Relaxed structures from a DFT study of a Si vacancy near the interface of SiO2 on Si0.75Ge0.25(001) strained to Si

They can include metastable forms and reference structures, such as a clean host or a free molecule. Learned potentials proposed many of the starting structures, and made any amorphous part.

A periodic cell (Ge20H6O69Si112, charge -2), relaxed in r2SCAN:
207
Lattice="10.8886 0 0 0 10.8886 0 0.5327 0.1803 30.2467" pbc="T T T"
O 2.851 8.173 0.155
O 8.362 2.683 0.262
Si 1.695 7.08 0.623
Si 1.323 1.272 0.733
Si 4.455 4.104 0.66
Si 3.969 9.296 0.651
Si 7.285 1.543 0.795
Si 7.504 7.358 0.788
Si 9.194 9.089 0.778
Si 9.473 3.755 0.862
Si 2.858 5.395 1.868
Si 2.859 0.013 1.994
Si 8.365 5.5 2.001
Si 0.147 8.179 2.003
Si 5.624 8.184 1.96
Si 5.724 2.751 2.084
Si 8.335 10.828 2.123
Si 0.082 2.586 2.201
Si 1.546 4.046 3.341
Si 4.252 6.756 3.285
Si 4.258 1.374 3.354
Si 7.049 4.122 3.438
Si 9.748 6.775 3.411
Si 1.526 9.526 3.388
Si 6.9 9.522 3.436
Si 9.66 1.251 3.552
Si 2.918 2.733 4.734
Si 2.939 8.151 4.704
Si 8.346 8.159 4.745
Si 8.361 2.721 4.825
Ge 0.187 5.374 4.8
Ge 5.582 5.43 4.774
Ge 5.562 10.883 4.823
Ge 0.173 10.794 4.879
Ge 1.577 1.369 6.186
Ge 6.99 1.365 6.228
Si 9.718 4.006 6.234
Si 4.237 4.053 6.176
Ge 1.577 6.817 6.157
Ge 6.998 6.809 6.187
Si 9.658 9.448 6.231
Si 4.245 9.468 6.207
Si 0.171 2.655 7.628
Si 5.596 2.729 7.572
Si 2.916 5.427 7.553
Si 8.357 5.394 7.555
Si 0.163 8.13 7.576
Si 5.664 8.18 7.623
Si 2.901 10.841 7.561
Si 8.357 10.846 7.62
Si 4.253 1.344 8.899
Si 1.567 4.044 8.905
Si 7.002 4.037 8.93
Si 4.251 6.81 8.923
Si 9.678 6.769 8.919
Si 1.507 9.529 8.921
Si 9.731 1.253 9.034
Si 7.095 9.467 9.055
Si 2.922 2.712 10.272
Si 8.356 2.685 10.324
Ge 5.613 5.419 10.29
Ge 11.061 5.393 10.271
Si 2.864 8.174 10.266
Ge 5.6 10.868 10.303
Si 8.591 8.175 10.472
Ge 10.948 10.608 10.513
Ge 1.514 1.356 11.62
Si 4.218 4.08 11.674
Si 9.663 4.085 11.7
Ge 6.997 6.85 11.664
Ge 1.3 7.018 11.671
Si 4.148 9.576 11.68
Ge 7.03 1.283 11.76
Si 10.287 8.771 12.429
Si 11.031 2.712 13.015
Si 2.827 5.52 12.973
Si 5.564 8.26 12.971
Si 8.457 10.597 13.037
Si 5.558 2.755 13.147
Si 8.318 5.466 13.083
Si 2.804 10.926 13.12
Si 1.165 9.479 14.078
Si 9.569 1.329 14.256
Si 1.522 4.113 14.329
Si 4.194 6.943 14.297
Si 9.612 7.036 14.268
Si 6.857 9.566 14.43
Si 4.139 1.445 14.532
Si 6.942 4.172 14.467
Si 2.635 8.231 15.509
Ge 11.017 5.537 15.622
Si 10.864 10.805 15.569
Si 8.308 2.697 15.678
Ge 5.705 5.794 15.773
Si 8.221 8.226 15.776
Si 2.981 3.038 15.887
Ge 5.51 10.941 15.887
O 1.053 0.878 16.356
Si 10.041 3.724 16.854
Si 4.151 4.672 17.018
Si 1.738 6.635 16.983
Si 3.835 9.604 16.992
Si 9.349 9.796 17.045
Si 7.232 1.195 17.122
Si 0.758 2.093 17.383
O 2.267 2.707 17.399
Ge 6.875 7.206 17.46
O 2.962 5.69 17.553
O 8.307 10.947 17.638
H 2.949 10.514 17.773
H 9.658 4.121 18.225
O 4.951 4.064 18.317
O 1.029 7.261 18.323
O 6.717 2.05 18.43
O 9.925 9.033 18.402
Si 5.238 8.565 18.529
O 11.131 1.386 18.756
Si 6.247 3.462 19.06
O 7.498 4.502 19.138
Si 10.579 7.716 19.085
O 9.533 6.467 19.155
Si 7.95 6.067 19.331
O 5.806 9.881 19.385
O 4.7 7.548 19.732
Si 10.854 1.302 20.326
O 5.762 3.176 20.571
O 11.032 8.16 20.587
O 9.266 1.218 20.702
O 7.722 6.356 20.945
Si 5.572 10.432 20.885
O 0.639 10.818 20.896
O 4.599 0.827 20.991
O 0.587 2.632 20.978
O 3.193 2.987 21.265
Si 4.535 7.694 21.333
Si 4.668 2.381 21.435
Si 10.895 9.463 21.525
O 6.986 10.894 21.503
O 1.545 4.993 21.663
O 3.017 7.284 21.722
O 4.884 9.229 21.744
Si 8.538 0.252 21.787
Si 1.726 3.372 21.83
O 9.311 9.718 21.792
O 5.503 6.718 22.186
Si 7 6.143 22.375
Si 2.306 6.102 22.557
O 6.967 4.582 22.845
O 0.747 9.198 22.936
O 5.191 2.551 22.968
O 8.685 0.925 23.248
O 1.49 2.87 23.348
O 3.447 5.272 23.357
O 7.706 6.975 23.584
O 1.323 6.741 23.664
Si 6.192 3.517 23.797
H 1.973 3.279 24.073
Si 0.649 8.13 24.137
O 10.007 7.819 24.48
O 7.2 2.573 24.64
Si 8.078 1.214 24.704
O 5.335 4.369 24.88
Si 3.918 5.13 24.884
Si 8.583 7.243 24.916
O 7.175 10.82 25.169
O 1.374 8.716 25.44
O 2.757 4.214 25.561
O 4.057 6.583 25.561
O 9.328 1.466 25.704
O 8.77 5.843 25.729
O 7.934 8.369 25.895
O 5.423 8.851 25.983
H 2.868 10.633 26.123
Si 6.877 9.569 26.168
O 0.772 2.689 26.409
Si 2.142 9.47 26.646
Si 4.53 7.67 26.667
Si 10.153 2.242 26.856
Si 2.049 3.569 26.866
O 9.358 3.624 27.189
Si 8.989 5.209 27.208
O 3.211 8.397 27.269
O 3.14 2.624 27.587
O 5.306 4.16 27.65
O 1.066 9.974 27.743
O 6.947 10.188 27.667
O 1.645 4.789 27.83
O 5.381 6.842 27.78
O 10.204 6.031 27.927
O 5.396 1.448 27.979
O 7.608 5.395 28.017
O 10.315 1.182 28.077
Si 4.596 2.825 28.264
Si 6.031 5.456 28.335
Si 6.174 0.235 28.746
Si 0.593 5.532 28.81
Si 11.026 10.786 28.795
O 9.951 9.756 29.438
O 1.396 6.731 29.532
O 5.119 10.191 29.543
H 7.768 7.303 29.595
O 7.243 0.936 29.722
O 4.469 3.121 29.847
O 10.922 4.443 29.849
O 5.807 5.358 29.939
O 1.013 0.392 30.048
H 2.413 2.427 30.038

A periodic cell (Ge20H6O69Si112, charge -1, net moment 1 μB), relaxed in r2SCAN:
207
Lattice="10.8886 0 0 0 10.8886 0 0.5327 0.1803 30.2467" pbc="T T T"
O 2.815 8.235 0.171
O 8.322 2.746 0.269
Si 1.659 7.138 0.625
Si 1.293 1.324 0.726
Si 4.416 4.155 0.653
Si 3.942 9.354 0.651
Si 7.248 1.598 0.787
Si 7.465 7.423 0.793
Si 9.16 9.15 0.785
Si 9.436 3.815 0.867
Si 2.822 5.454 1.873
Si 2.834 0.083 1.995
Si 8.328 5.567 2.006
Si 0.108 8.249 2.012
Si 5.586 8.246 1.974
Si 5.689 2.815 2.084
Si 8.293 10.894 2.131
Si 0.042 2.637 2.201
Si 1.501 4.11 3.344
Si 4.207 6.822 3.297
Si 4.216 1.452 3.361
Si 7.002 4.198 3.44
Si 9.704 6.852 3.42
Si 1.481 9.612 3.391
Si 6.853 9.595 3.445
Si 9.609 1.327 3.561
Si 2.879 8.224 4.701
Ge 5.513 0.072 4.829
Si 2.877 2.814 4.751
Si 8.317 2.809 4.829
Ge 0.151 5.457 4.801
Ge 5.539 5.502 4.792
Si 8.3 8.239 4.756
Ge 0.132 10.89 4.894
Ge 1.517 1.481 6.221
Ge 6.938 1.457 6.221
Si 4.189 4.135 6.204
Si 9.668 4.117 6.234
Ge 1.542 6.886 6.179
Ge 6.944 6.901 6.205
Si 9.62 9.53 6.234
Si 4.158 9.558 6.194
Si 8.31 0.052 7.595
Si 5.549 2.808 7.587
Si 2.876 5.508 7.605
Si 8.316 5.493 7.578
Si 11.011 8.209 7.583
Si 5.547 8.26 7.601
Si 2.835 10.931 7.582
Si 0.137 2.829 7.656
Si 4.176 1.444 8.91
Si 6.951 4.137 8.934
Si 9.66 1.418 8.974
Si 1.516 4.199 9.026
Si 4.191 6.897 8.986
Si 9.664 6.855 8.951
Si 1.472 9.571 8.951
Si 6.94 9.598 8.961
Ge 5.512 0.078 10.304
Si 2.87 2.781 10.333
Si 8.318 2.809 10.32
Ge 5.575 5.489 10.331
Si 8.321 8.219 10.298
Si 2.845 8.285 10.369
Ge 10.998 10.905 10.383
Ge 11.038 5.601 10.454
Ge 6.864 1.503 11.7
Si 4.19 4.146 11.729
Si 9.684 4.115 11.737
Ge 6.987 6.866 11.74
Ge 1.602 1.347 11.772
Si 9.607 9.515 11.767
Si 4.152 9.661 11.756
Ge 1.483 7.1 11.969
Si 11.059 2.726 13.05
Si 5.532 8.257 13.009
Si 8.149 10.872 12.97
Si 2.881 5.511 13.121
Si 8.372 5.474 13.127
Si 5.533 2.849 13.171
Si 2.789 10.794 13.316
Si 10.946 8.531 13.515
Si 9.621 1.25 14.193
Si 1.556 4.066 14.424
Si 4.232 6.943 14.42
Si 6.857 9.528 14.442
Si 4.217 1.401 14.489
Si 7.008 4.155 14.496
Si 9.649 6.815 14.577
Si 10.848 10.4 15.262
Si 8.387 2.605 15.664
Si 2.701 8.221 15.662
Ge 5.723 5.705 15.843
Si 8.155 8.126 15.83
Si 3.045 2.89 15.883
Ge 11.081 5.357 15.881
Ge 5.561 10.914 15.916
O 1.053 0.44 16.114
Si 10.158 3.417 16.926
Si 9.404 9.635 16.991
Si 7.338 1.109 17.113
Si 4.189 4.517 17.074
Si 1.845 6.545 17.121
Si 3.907 9.604 17.074
Si 0.815 1.641 17.21
O 2.308 2.281 17.265
Ge 6.853 7.115 17.531
O 8.464 10.878 17.559
O 3.021 5.521 17.665
H 3.053 10.529 17.87
H 9.813 3.665 18.349
O 5.053 3.893 18.32
O 10.04 8.91 18.331
O 6.876 1.945 18.447
O 1.149 7.156 18.47
O 0.342 0.998 18.634
Si 5.284 8.541 18.591
Si 6.374 3.348 19.071
O 7.599 4.422 19.109
O 9.594 6.379 19.143
Si 10.647 7.63 19.124
Si 8.017 5.987 19.348
O 5.927 9.819 19.439
O 4.679 7.543 19.763
Si 10.976 1.163 20.219
O 5.912 3.076 20.588
O 11.003 8.105 20.634
O 9.394 1.159 20.654
O 0.764 2.547 20.698
O 7.759 6.288 20.947
Si 5.66 10.394 20.93
O 0.74 10.733 20.924
O 4.666 0.777 21.007
O 3.313 2.994 21.175
Si 4.754 2.338 21.428
Si 4.55 7.672 21.37
O 7.072 10.898 21.515
O 1.6 4.941 21.577
Si 10.947 9.414 21.575
Si 1.803 3.314 21.665
Si 8.629 0.27 21.788
O 3.03 7.273 21.761
O 4.964 9.192 21.786
O 9.379 9.727 21.861
O 5.519 6.657 22.168
Si 7.02 6.104 22.38
Si 2.311 6.045 22.529
O 6.994 4.552 22.862
O 5.213 2.531 22.975
O 0.803 9.128 22.976
O 8.739 1.004 23.223
O 1.497 2.755 23.155
O 3.451 5.225 23.337
O 1.288 6.64 23.63
O 7.697 6.966 23.582
Si 6.202 3.502 23.816
H 1.919 3.166 23.915
Si 0.655 8.035 24.15
O 10.001 7.768 24.469
Si 8.111 1.225 24.688
O 7.205 2.565 24.668
O 5.333 4.36 24.883
Si 3.919 5.131 24.87
Si 8.569 7.228 24.92
O 7.227 10.809 25.127
O 4.071 6.599 25.522
O 1.362 8.575 25.485
O 2.748 4.247 25.565
O 9.348 1.473 25.705
O 8.727 5.829 25.741
O 7.94 8.368 25.899
O 5.435 8.871 25.948
H 2.786 10.591 26.043
Si 6.891 9.583 26.145
O 0.765 2.729 26.392
Si 4.546 7.685 26.63
Si 2.119 9.425 26.634
Si 10.159 2.261 26.854
Si 2.039 3.606 26.863
O 9.351 3.63 27.21
Si 8.973 5.213 27.22
O 3.24 8.41 27.264
O 3.119 2.654 27.594
O 6.931 10.226 27.642
O 5.296 4.184 27.657
O 5.402 6.863 27.745
O 1.062 9.951 27.747
O 1.632 4.814 27.849
O 10.189 6.054 27.919
O 5.373 1.479 27.986
O 10.344 1.203 28.075
O 7.607 5.398 28.06
Si 4.575 2.856 28.267
Si 6.024 5.482 28.332
Si 6.164 0.266 28.731
Si 0.576 5.572 28.808
Si 11.039 10.799 28.788
O 1.369 6.78 29.537
O 9.939 9.803 29.451
O 5.117 10.221 29.547
H 7.719 7.37 29.602
O 7.227 0.972 29.717
O 4.44 3.159 29.853
O 10.897 4.505 29.87
O 5.763 5.411 29.937
O 1.032 0.407 30.041
H 2.361 2.501 30.041

A periodic cell (Ge20H6O69Si112), relaxed in r2SCAN:
207
Lattice="10.8886 0 0 0 10.8886 0 0.5327 0.1803 30.2467" pbc="T T T"
O 2.819 8.214 0.182
O 8.328 2.726 0.28
Si 1.662 7.116 0.628
Si 1.297 1.301 0.737
Si 4.426 4.138 0.653
Si 3.946 9.332 0.657
Si 7.252 1.578 0.792
Si 7.473 7.4 0.8
Si 9.165 9.133 0.787
Si 9.445 3.794 0.869
Si 2.828 5.432 1.875
Si 2.834 0.054 2.008
Si 8.335 5.544 2.014
Si 0.112 8.227 2.016
Si 5.591 8.221 1.978
Si 5.693 2.794 2.089
Si 8.297 10.873 2.135
Si 0.046 2.616 2.21
Si 1.507 4.087 3.348
Si 4.213 6.797 3.301
Si 4.22 1.429 3.366
Si 7.007 4.174 3.447
Si 9.709 6.83 3.426
Si 1.483 9.58 3.404
Si 6.857 9.572 3.448
Si 9.612 1.303 3.567
Si 2.884 8.189 4.712
Ge 5.516 0.046 4.832
Si 2.881 2.79 4.756
Si 8.319 2.783 4.838
Ge 0.155 5.43 4.805
Ge 5.542 5.476 4.797
Si 8.303 8.216 4.761
Ge 0.132 10.865 4.9
Ge 6.939 1.428 6.229
Ge 1.518 1.456 6.222
Si 4.194 4.106 6.21
Si 9.672 4.092 6.238
Ge 1.551 6.841 6.193
Ge 6.944 6.878 6.206
Si 4.159 9.534 6.197
Si 9.623 9.503 6.24
Si 5.551 2.779 7.596
Si 2.878 5.456 7.629
Si 8.318 5.471 7.576
Si 0.133 8.179 7.581
Si 5.542 8.232 7.602
Si 2.835 10.908 7.583
Si 8.314 10.914 7.604
Si 0.14 2.8 7.662
Si 4.168 1.418 8.919
Si 6.955 4.114 8.931
Si 9.677 6.827 8.944
Si 9.663 1.397 8.983
Si 4.187 6.87 8.99
Si 1.477 9.545 8.95
Si 6.937 9.569 8.961
Si 1.52 4.135 9.062
Ge 5.524 0.073 10.3
Si 8.326 2.797 10.322
Ge 5.572 5.459 10.323
Si 8.332 8.191 10.28
Si 2.871 2.704 10.399
Si 2.838 8.259 10.374
Ge 10.996 10.866 10.386
Ge 11.042 5.57 10.452
Ge 6.862 1.503 11.697
Si 4.183 4.133 11.735
Si 9.707 4.082 11.743
Ge 7.021 6.82 11.701
Si 4.203 9.603 11.741
Si 9.582 9.511 11.76
Ge 1.578 1.234 11.863
Ge 1.463 7.082 11.967
Si 5.61 8.229 12.969
Si 8.145 10.884 12.97
Si 11.067 2.697 13.085
Si 2.884 5.517 13.119
Si 8.384 5.456 13.112
Si 5.537 2.851 13.168
Si 2.941 10.719 13.402
Si 10.886 8.517 13.506
Si 9.577 1.279 14.221
Si 1.556 4.077 14.424
Si 4.271 6.972 14.362
Si 6.857 9.546 14.435
Si 7.004 4.172 14.49
Si 4.247 1.447 14.565
Si 9.6 6.833 14.576
Si 10.779 10.447 15.326
Si 2.794 8.473 15.431
Si 8.386 2.664 15.695
Ge 11.063 5.395 15.834
Ge 5.747 5.749 15.818
Si 8.143 8.175 15.85
Si 3.035 2.953 15.928
Ge 5.602 10.946 15.93
O 1.034 0.499 16.1
Si 10.168 3.477 16.949
Si 1.786 6.736 16.943
Si 7.311 1.189 17.132
Si 4.162 4.653 17.052
Si 3.935 9.658 17.057
Si 9.342 9.702 17.056
Si 0.811 1.683 17.228
O 2.308 2.315 17.294
O 3.032 5.79 17.473
Ge 6.856 7.14 17.537
O 8.423 10.96 17.609
H 3.049 10.573 17.825
O 1.1 7.344 18.294
O 6.747 2.045 18.405
H 9.819 3.737 18.367
O 4.982 4.08 18.353
O 9.934 8.985 18.409
O 11.213 1.016 18.63
Si 5.264 8.54 18.588
Si 6.296 3.451 19.07
O 7.571 4.471 19.096
O 9.614 6.411 19.114
Si 10.634 7.692 19.099
Si 8.036 6.02 19.356
O 5.892 9.831 19.414
O 4.649 7.547 19.746
Si 10.97 1.168 20.227
O 5.85 3.146 20.578
O 11.064 8.113 20.602
O 9.391 1.148 20.655
O 0.747 2.56 20.694
Si 5.657 10.396 20.92
O 0.755 10.741 20.915
O 4.688 0.795 20.993
O 7.795 6.31 20.952
O 3.283 2.97 21.213
Si 4.743 2.351 21.439
Si 4.543 7.67 21.362
O 7.086 10.861 21.486
O 1.597 4.944 21.583
Si 10.976 9.412 21.566
Si 1.775 3.316 21.686
Si 8.636 0.241 21.785
O 3.031 7.264 21.762
O 4.952 9.194 21.766
O 9.401 9.704 21.835
O 5.533 6.657 22.132
Si 7.032 6.111 22.38
Si 2.316 6.039 22.541
O 7.006 4.555 22.848
O 5.238 2.527 22.972
O 0.824 9.118 22.965
O 8.734 0.962 23.224
O 1.435 2.763 23.167
O 3.459 5.216 23.339
O 1.301 6.639 23.643
O 7.688 6.971 23.59
Si 6.224 3.504 23.813
H 1.858 3.154 23.938
Si 0.66 8.035 24.152
O 10.002 7.767 24.448
Si 8.117 1.211 24.691
O 7.232 2.566 24.655
O 5.351 4.358 24.877
Si 3.929 5.115 24.874
Si 8.575 7.23 24.922
O 7.217 10.81 25.141
O 4.073 6.585 25.525
O 1.354 8.584 25.487
O 2.764 4.221 25.567
O 9.359 1.455 25.701
O 8.738 5.83 25.741
O 7.953 8.372 25.9
O 5.441 8.854 25.953
H 2.794 10.586 26.055
Si 6.892 9.575 26.152
O 0.772 2.714 26.39
Si 4.547 7.671 26.634
Si 2.123 9.42 26.64
Si 10.165 2.248 26.851
Si 2.045 3.59 26.865
O 9.357 3.618 27.201
Si 8.976 5.202 27.217
O 3.239 8.396 27.264
O 3.117 2.637 27.609
O 5.293 4.168 27.66
O 6.932 10.208 27.654
O 1.633 4.802 27.844
O 5.4 6.847 27.751
O 1.068 9.941 27.759
O 10.188 6.038 27.93
O 5.375 1.462 27.992
O 10.347 1.193 28.077
O 7.608 5.381 28.054
Si 4.577 2.839 28.271
Si 6.025 5.466 28.331
Si 6.164 0.25 28.738
Si 0.579 5.553 28.809
Si 11.04 10.789 28.791
O 1.372 6.758 29.544
O 9.942 9.791 29.458
H 7.728 7.336 29.611
O 5.117 10.209 29.56
O 7.226 0.955 29.728
O 4.449 3.139 29.86
O 10.907 4.483 29.875
O 5.772 5.394 29.94
O 1.027 0.396 30.051
H 2.381 2.48 30.066

A periodic cell (Ge20H6O69Si112, charge +2), relaxed in r2SCAN:
207
Lattice="10.8886 0 0 0 10.8886 0 0.5327 0.1803 30.2467" pbc="T T T"
O 2.817 8.217 0.184
O 8.335 2.724 0.284
Si 4.425 4.137 0.618
Si 1.658 7.119 0.597
Si 3.948 9.337 0.631
Si 1.289 1.294 0.699
Si 7.253 1.577 0.764
Si 9.454 3.797 0.846
Si 7.464 7.391 0.774
Si 9.156 9.13 0.752
Si 2.832 5.435 1.866
Si 2.833 0.06 1.991
Si 8.33 5.544 2.005
Si 0.104 8.231 2.003
Si 5.592 8.22 1.966
Si 5.688 2.795 2.077
Si 8.302 10.87 2.128
Si 0.064 2.621 2.194
Si 4.218 1.431 3.343
Si 1.512 4.093 3.33
Si 4.211 6.8 3.278
Si 7.003 4.172 3.424
Si 9.708 6.833 3.407
Si 1.483 9.584 3.374
Si 6.858 9.573 3.429
Si 9.616 1.315 3.537
Si 2.885 8.194 4.712
Ge 5.517 0.051 4.824
Si 2.881 2.791 4.754
Si 8.319 2.787 4.838
Ge 0.156 5.436 4.797
Ge 5.543 5.485 4.793
Si 8.302 8.218 4.763
Ge 0.132 10.867 4.89
Ge 6.938 1.428 6.216
Ge 1.516 1.454 6.206
Si 4.197 4.112 6.193
Si 9.678 4.098 6.224
Ge 1.55 6.843 6.179
Ge 6.946 6.877 6.198
Si 4.167 9.539 6.183
Si 9.624 9.512 6.227
Si 5.553 2.787 7.6
Si 2.88 5.462 7.63
Si 8.323 5.474 7.585
Si 0.136 8.186 7.586
Si 5.546 8.236 7.613
Si 2.84 10.908 7.585
Si 8.311 10.919 7.614
Si 0.141 2.801 7.662
Si 4.172 1.421 8.911
Si 6.96 4.116 8.929
Si 9.677 6.837 8.94
Si 1.484 9.549 8.944
Si 9.666 1.402 8.978
Si 4.19 6.871 8.983
Si 6.946 9.567 8.964
Si 1.524 4.137 9.051
Ge 5.522 0.075 10.313
Si 8.327 2.799 10.338
Ge 5.581 5.466 10.334
Si 8.344 8.197 10.312
Si 2.877 2.714 10.401
Si 2.836 8.254 10.386
Ge 11.008 10.877 10.394
Ge 11.042 5.571 10.459
Ge 6.868 1.497 11.702
Si 4.195 4.132 11.734
Si 9.709 4.087 11.749
Ge 7.025 6.822 11.715
Si 4.208 9.592 11.737
Si 9.609 9.523 11.772
Ge 1.596 1.243 11.857
Ge 1.46 7.074 11.968
Si 5.611 8.23 12.993
Si 8.152 10.882 12.99
Si 11.07 2.697 13.099
Si 2.888 5.505 13.132
Si 8.394 5.465 13.135
Si 5.547 2.853 13.185
Si 2.948 10.725 13.394
Si 10.914 8.535 13.547
Si 9.572 1.291 14.236
Si 1.557 4.073 14.433
Si 4.271 6.96 14.373
Si 7.011 4.178 14.509
Si 6.863 9.546 14.451
Si 4.247 1.446 14.569
Si 9.617 6.842 14.597
Si 2.784 8.446 15.445
Si 10.767 10.466 15.36
Si 8.385 2.667 15.722
Ge 5.751 5.755 15.843
Si 3.042 2.953 15.948
Ge 11.061 5.381 15.857
Si 8.148 8.178 15.872
Ge 5.596 10.94 15.945
O 1.038 0.516 16.095
Si 10.17 3.47 16.981
Si 1.777 6.72 16.977
Si 4.169 4.652 17.08
Si 3.92 9.655 17.06
Si 9.338 9.705 17.093
Si 7.3 1.19 17.157
Si 0.818 1.679 17.252
O 2.315 2.312 17.303
O 3.032 5.784 17.485
Ge 6.864 7.139 17.557
O 8.411 10.96 17.622
H 3.036 10.574 17.822
O 1.095 7.349 18.308
O 6.736 2.046 18.418
H 9.823 3.747 18.394
O 4.985 4.079 18.371
O 9.931 8.984 18.431
O 11.214 0.992 18.632
Si 5.258 8.54 18.601
Si 6.296 3.451 19.099
O 7.574 4.467 19.095
O 9.614 6.408 19.117
Si 10.632 7.692 19.131
Si 8.043 6.009 19.379
O 5.863 9.847 19.4
O 4.647 7.538 19.742
Si 10.976 1.158 20.238
O 5.853 3.148 20.6
O 11.063 8.111 20.625
O 9.395 1.138 20.651
O 0.755 2.558 20.671
Si 5.652 10.398 20.924
O 0.765 10.735 20.923
O 4.692 0.799 21.005
O 7.794 6.308 20.961
O 3.284 2.971 21.217
Si 4.536 7.664 21.365
Si 4.739 2.353 21.461
O 7.095 10.84 21.465
O 1.593 4.942 21.573
Si 10.985 9.414 21.592
Si 1.772 3.314 21.68
Si 8.636 0.24 21.788
O 3.022 7.261 21.751
O 4.95 9.188 21.756
O 9.413 9.71 21.861
O 5.528 6.649 22.126
Si 7.024 6.109 22.391
Si 2.311 6.034 22.535
O 7.007 4.554 22.856
O 5.235 2.529 22.991
O 0.84 9.118 22.985
O 8.714 0.984 23.215
O 1.416 2.754 23.153
O 3.461 5.215 23.328
O 1.301 6.63 23.643
O 7.677 6.98 23.591
Si 6.224 3.508 23.826
H 1.843 3.133 23.927
Si 0.662 8.022 24.159
O 10.001 7.759 24.441
Si 8.109 1.216 24.688
O 7.228 2.574 24.677
O 5.352 4.373 24.884
Si 3.925 5.121 24.863
Si 8.574 7.23 24.916
O 7.213 10.81 25.131
O 4.058 6.588 25.523
O 1.345 8.555 25.509
O 2.764 4.22 25.555
O 9.353 1.444 25.703
O 8.729 5.826 25.733
O 7.958 8.37 25.901
O 5.442 8.854 25.942
H 2.777 10.583 26.035
Si 6.894 9.571 26.134
O 0.768 2.71 26.378
Si 4.545 7.675 26.622
Si 2.124 9.415 26.632
Si 10.162 2.247 26.838
Si 2.042 3.585 26.844
O 9.359 3.617 27.204
Si 8.971 5.198 27.203
O 3.249 8.408 27.271
O 3.111 2.633 27.599
O 6.935 10.203 27.643
O 5.29 4.169 27.657
O 5.399 6.852 27.745
O 1.635 4.795 27.835
O 1.081 9.941 27.769
O 10.18 6.039 27.924
O 5.377 1.466 27.986
O 10.351 1.202 28.08
O 7.61 5.377 28.057
Si 4.569 2.839 28.25
Si 6.026 5.47 28.309
Si 6.168 0.249 28.71
Si 0.579 5.554 28.78
Si 11.033 10.787 28.772
O 9.925 9.785 29.435
O 1.372 6.761 29.526
H 7.714 7.324 29.589
O 5.123 10.214 29.551
O 7.228 0.948 29.718
O 4.435 3.136 29.85
O 10.918 4.498 29.874
O 5.771 5.398 29.929
H 2.365 2.455 30.006
O 0.988 0.372 30.076
